Computed values

- hexagonal intermetallic PdAg15 (P-6m2), Pd_{i}^× defect, 32 atoms per supercell: rMS-RPBEl electronic density of states near the Fermi level (within about 0.4 eV) 0.298 states/eV per atom